First-principles data

## RP-type layered perovskite Ba4Ti3O10, (001) film at 0% biaxial strain, space group Fmm2, the ideal Ruddlesden-Popper cell's axes a ≤ b, single domain at 0 K and fixed strain
r2SCAN+rVV10 with PBEsol's Born charges and ε∞ results
remark: this method missed its lab check; the cell is polar, so this may be a frozen ferroelectric's response
mean zero-frequency dielectric permittivity ε(0): 45.7
out-of-plane static dielectric constant: 38.0
ε_s along a: 49.6
zero-frequency dielectric constant for E ∥ b: 49.6
total (ionic + electronic) dielectric constant in the c direction: 38.0